{"compound": "La3PtSn intermetallic", "space_group": "Pnma, No. 62", "method": "r2SCAN+rVV10", "remark": "the magnetic order is undecided", "total magnetic moment per atom [μB/atom]": 0.2}
{"compound": "BaSc2O4", "space_group": "C2/c", "method": "r2SCAN", "total magnetic moment per atom [μB/atom]": 0.0}
{"compound": "B2CIr2La", "space_group": "I4/mmm, No. 139", "method": "PBEsol", "total magnetic moment per atom [μB/atom]": 0.0}
{"compound": "LiAg7", "space_group": "P4/mmm", "method": "r2SCAN", "total magnetic moment per atom [μB/atom]": 0.0}
{"compound": "Cu2Se4SiZn", "space_group": "Pmn2_1, No. 31", "method": "HSEsol", "total magnetic moment per atom [μB/atom]": 0.0}
{"compound": "LiAsO3", "space_group": "C2/c", "method": "r2SCAN", "total magnetic moment per atom [μB/atom]": 0.0}
{"compound": "bismuth scandium selenide (BiSc6Se4)", "space_group": "Cmcm, No. 63", "method": "r2SCAN+rVV10", "total magnetic moment per atom [μB/atom]": 0.0}
{"compound": "copper nickel oxide (CuNi3O4)", "space_group": "Cmmm, No. 65", "method": "r2SCAN+U+rVV10", "remark": "the magnetic order is undecided", "total magnetic moment per atom [μB/atom]": 0.0}